DFT results

With rev-vdW-DF2, we obtain for the band of the torsion of OH bonded to Si (mixed with the bend of OH bonded to Hf; one mode per cell) at the reacting site after the step O-Hf(C5H5)2Cl* + H2O → O-Hf(C5H5)2(OH)* + HCl (earlier: HfCp2Cl2 binds at O-H and loses Cl as HCl) on α-cristobalite SiO2(101) with 4.9 single silanols per nm² (1.6 nm² cell) (remark: such values missed their lab check in r2SCAN+rVV10; the product may have lower forms) a harmonic wavenumber of 730 cm-1.

With DFT (PBEsol), we obtain for the band of the O-H stretch of OH bonded to two Zn (one mode per cell) at the reacting site after the step O-H* + O-SiH2(NHtBu)* → (O)2SiH2* + tBuNH2 (earlier: SiH2(NHtBu)2 binds at O-H and loses NHtBu as tBuNH2) on amorphous InGaZnO4 with 6.9 OH/nm² (lateral cell size 1.2 nm²) (remark: such values missed their lab check in r2SCAN+rVV10; one small patch, and a learned potential made the glass; the product may have lower forms) a harmonic wavenumber of 3646 cm-1.

Calculations on the band of the bend of OH bonded to Al and Mo (mixed with the bend of NH bonded to three Al; one mode per cell) at the reacting site after the step O-H* + MoO2Cl2 → O-MoO2Cl* + HCl on AlN(10-10), with one OH on each top Al and one H on each top N (0.9 nm² cell) with DFT (PBEsol) (remark: the product may have lower forms) yield a harmonic wavenumber of 893 cm-1.

Calculations on the band of the C-H stretch of CH bonded to two C, Pt and Ru (4 modes per cell) at the reacting site after the step Pt(MeCp)Me3 → C9H15Pt* + H* (Pt(MeCp)Me3 dissociates at a C-H bond of the ring's methyl) on clean Ru(0001) surface (lateral cell size 1.0 nm²) with rev-vdW-DF2 (remark: such values missed their lab check in r2SCAN+rVV10; the product may have lower forms) yield a harmonic wavenumber (intensity-weighted mean) of 3091 cm-1.

With rev-vdW-DF2, we obtain for the band of the antisymmetric Hf-O stretch of O bonded to two Hf (one mode per cell) at the reacting site after the step HfCl3* → HfCl2* + Cl* (earlier: HfCl4 dissociates at its bond to Cl) on bare monoclinic HfO2(-111) (1.3 nm² cell) (remark: such values missed their lab check in r2SCAN+rVV10; the product may have lower forms) a harmonic wavenumber of 746 cm-1.

Calculations on the band of the Si-H stretch of SiH bonded to three Si (4 modes per cell) at the reacting site after the step GeCl4(g) → GeCl3* + Cl* (at two bonded surface atoms (bare Si and bare Si)) on otherwise H-saturated Si(110) surface (lateral cell size 1.3 nm²) with r2SCAN+rVV10 (remark: the product may have lower forms) yield a harmonic wavenumber (intensity-weighted mean) of 2188 cm-1, an anharmonic wavenumber (Morse estimate) of 2110 cm-1 and a harmonic wavenumber with D in place of H of 1573 cm-1.

With DFT (r2SCAN), we obtain for a defect pair of interstitial H and a Mo atom occupying a W lattice site in 2H-WS2 (#194) (2H polytype, at the measured lattice, charge +1, Cs symmetry, local vibrational mode: the 3rd highest of 5) a harmonic wavenumber of 746 cm-1 and a harmonic wavenumber (D in place of the defect's H) of 543 cm-1.

Calculations on a defect pair of interstitial Be and a Zn atom occupying a Ga lattice site in wurtzite GaN (#186) (charge +1, Cs symmetry, local vibrational mode: the 3rd highest of 7, in a phonon gap) with DFT (r2SCAN) (remark: its lab check passed, but had no case like this) yield a harmonic wavenumber of 515 cm-1.

Calculations on the band of the rock of NH2 bonded to Hf and Si (mixed with the twist of NH2 bonded to Hf and Si; one mode per cell) at the reacting site before the step N-H* + N-HfCl3* → (N)2HfCl2* + HCl (earlier: HfCl4 binds at N-H and loses Cl as HCl) on β-Si3N4(0001) with 6.0 NH2/nm² and 6.0 NH/nm² (lateral cell size 1.5 nm²) with rev-vdW-DF2 (remark: such values missed their lab check in r2SCAN+rVV10) yield a harmonic wavenumber of 831 cm-1.

Calculations on the band of the in-plane vibration of H bonded to three Mo (mixed with the up-and-down vibration of H bonded to three Mo; the lower in wavenumber of 2 such; one mode per cell) at the reacting site before the step Et* + H* → C2H6 (earlier: C2H6 dissociates at a bond to H) on clean Mo(110) surface (lateral cell size 1.1 nm²) with rev-vdW-DF2 (remark: such values missed their lab check in r2SCAN+rVV10) yield a harmonic wavenumber of 793 cm-1.

With HSE06 at r2SCAN's lattice, we obtain for N on O's site next to Si on Y's site in cubic Y2O3 (Ia-3) (charge +3, C1 symmetry, local vibrational mode: the highest of 5, mainly a stretch of O-N) (remark: its lab check passed, but had no case like this) a harmonic wavenumber of 1077 cm-1.

With PBEsol at r2SCAN's lattice, we obtain for a defect pair of a vacant O site and a B atom occupying a Si lattice site in hafnon (HfSiO4) (charge 0, Cs symmetry, local vibrational mode: the 2nd highest of 2) (remark: its lab check passed, but had no case like this; may lie within the host's longitudinal optical band) a harmonic wavenumber of 1120 cm-1.

Calculations on a defect pair of a N atom occupying an O lattice site and a Ga atom occupying an Al lattice site in α-Al2O3 (#167) (charge +4, C1 symmetry, local vibrational mode: the highest of 2) with RPBE at r2SCAN's lattice (remark: its lab check passed, but had no case like this) yield a harmonic wavenumber of 981 cm-1.

Calculations on La on Zr's site next to interstitial H in HfZrO4 (Pc) (polar orthorhombic phase, Hf and Zr in alternate (001) planes, charge -2, C1 symmetry, local vibrational mode: the 2nd highest of 3) with PBEsol at r2SCAN's lattice yield a harmonic wavenumber (96-site cell, one k-point) of 1167 cm-1.

Calculations on the band of the skeletal bend at Mo bonded to Cl, N and two O (one mode per cell) at the reacting site after the step N-H* + MoO2Cl2 → N-MoO2Cl* + HCl on NH-terminated TiN(111), with NH occupying all the next-layer N sites (lateral cell size 0.9 nm²) with DFT (PBEsol) (remark: such values missed their lab check in r2SCAN+rVV10; an idealized termination; the product may have lower forms) yield a harmonic wavenumber of 308 cm-1.

Calculations on a defect pair of an O atom occupying a S lattice site and a Cl atom occupying a S lattice site in molybdenite (MoS2) (#194) (2H polytype, at the measured lattice, charge 0, Cs symmetry, local vibrational mode: the highest of 3, mainly a stretch of Mo-O) with RPBE yield a harmonic wavenumber of 502 cm-1.

With hybrid DFT (HSE06), we obtain for a defect pair of N at a substitutional site and As at a substitutional site in alpha-Ge (at the measured lattice, charge 0, C3v symmetry, local vibrational mode: the only one, 2-fold degenerate) a harmonic wavenumber (64-site cell, one k-point) of 606 cm-1.

Calculations on interstitial H in cubic ZnS (charge -1, C2v symmetry, local vibrational mode: the 3rd highest of 3, a bend or wag of H across its bonds to Zn and Zn) with RPBE at r2SCAN's lattice yield a harmonic wavenumber (64-site cell, one k-point) of 803 cm-1.

Calculations on C on P's site next to C on P's site in zinc-blende InP (F-43m) (charge +2, Cs symmetry, local vibrational mode: the 5th highest of 5, in a phonon gap) with DFT (r2SCAN) (remark: its lab check passed, but had no case like this) yield a harmonic wavenumber of 190 cm-1 and a harmonic wavenumber (¹³C in place of ¹²C at both of the defect's C) of 187 cm-1.

Calculations on a defect pair of a vacant In site and a Si atom occupying an In lattice site in CuAu-I ordered InGaAs2 (In and Ga in alternate (001) planes (the real alloy is mostly random), charge -2, Cs symmetry, local vibrational mode: the 3rd highest of 3) with HSE06 at r2SCAN's lattice yield a harmonic wavenumber (64-site cell, one k-point) of 345 cm-1.

Calculations on the band of the O-H stretch of weakly hydrogen-bonded OH bonded to Mo and Si (2 modes per cell) at the reacting site after the step O-H* + MoO2Cl2 → O-MoO2Cl* + HCl on 4H-SiC(0001) surface with each topmost Si atom terminated by one OH group (lateral cell size 1.0 nm²) with rev-vdW-DF2 (remark: an idealized termination; the product may have lower forms) yield a harmonic wavenumber (intensity-weighted mean) of 3431 cm-1.